| Compound | Theory | Remark | Result |
|---|---|---|---|
| 4H SiC(11-20)/BN(100) (F-43m) junction | r2SCAN+rVV10 | - | work per unit area to separate the interface into two free surfaces 4.06 J m-2; shortest distance across the interface 1.48 Å; interfacial dipole shift 0.40 eV |
| Pd<sub>3</sub>Te<sub>2</sub>(010) (Cmcm)/AlP(110) (F-43m) junction | r2SCAN+rVV10 | this method failed a lab check: work of separation | work per unit area to separate the interface into two free surfaces 1.17 J m-2 |
| Cd(0001) on SrSnO3(001) (orthorhombic perovskite structure) | r2SCAN+rVV10 | this method failed a lab check: a work of adhesion's change between two substrates | reversible work per unit area to separate the interface into two free surfaces 0.78 J m-2; W<sub>adh</sub> (upper limit 2 × metal surface energy) 0.78 J m-2; Young's contact angle 45 degrees |
| La(111)–anti-CdI2-type Ta<sub>2</sub>C(0001) interface | r2SCAN+rVV10 | - | reversible work per unit area to separate the interface into two free surfaces 2.89 J m-2; W<sub>adh</sub> (upper limit 2 × metal surface energy) 1.70 J m-2; Young's contact angle 0 degrees; interlayer distance at the interface 2.81 Å |